Within GW (G0W0 from PBEsol), RbAlO2 (space group Fd-3m) is found to have a calculated band-gap energy of 5.8 eV.